Simulation summary

At the r²SCAN level, Ti$_{6}$CBi [#166] shows an elastic constant (C11) of 244 GPa, an elastic constant (C12) of 83.4 GPa, an elastic constant (C13) of 76.9 GPa, an elastic constant (C33) of 198 GPa, an elastic constant (C44) of 75.0 GPa and an elastic constant (C14) of 5.5 GPa.
At the r²SCAN level, InAu$_{4}$PdSr [#119] shows an elastic constant (C11) of 131 GPa, an elastic constant (C12) of 95.9 GPa, an elastic constant (C13) of 72.9 GPa, an elastic constant (C33) of 187 GPa, an elastic constant (C44) of 21.5 GPa and an elastic constant (C66) of 32.4 GPa.
At the r²SCAN level, Cu$_{3}$NiY$_{2}$ [#25] shows an elastic constant (C11) of 100 GPa, an elastic constant (C12) of 68.2 GPa, an elastic constant (C13) of 69.2 GPa, an elastic constant (C22) of 137 GPa, an elastic constant (C23) of 109 GPa and an elastic constant (C33) of 137 GPa.
At the r2SCAN+U level, CrGeMoO$_{6}$ [#102] shows an elastic constant (C11) of 333 GPa, an elastic constant (C12) of 211 GPa, an elastic constant (C13) of 175 GPa, an elastic constant (C33) of 469 GPa, an elastic constant (C44) of 140 GPa and an elastic constant (C66) of 239 GPa.
According to r²SCAN, AuMgF$_{5}$ [#2] has an elastic constant (C11) of 139 GPa, an elastic constant (C12) of 19.5 GPa, an elastic constant (C13) of 24.7 GPa, an elastic constant (C22) of 42.5 GPa, an elastic constant (C23) of 27.7 GPa and an elastic constant (C33) of 71.4 GPa.
According to r²SCAN, AlBa$_{2}$F$_{7}$ [#15] has an elastic constant (C11) of 104 GPa, an elastic constant (C12) of 37.7 GPa, an elastic constant (C13) of 30.2 GPa, an elastic constant (C22) of 64.0 GPa, an elastic constant (C23) of 54.3 GPa and an elastic constant (C33) of 80.0 GPa.
According to r²SCAN, ZnLaCa$_{2}$ [#139] has an elastic constant (C11) of 51.8 GPa, an elastic constant (C12) of 18.1 GPa, an elastic constant (C13) of 17.5 GPa, an elastic constant (C33) of 39.4 GPa, an elastic constant (C44) of 19.1 GPa and an elastic constant (C66) of 21.2 GPa.
At the r²SCAN level, RuSrSi$_{2}$ [#11] shows an elastic constant (C46) of -5.4 GPa.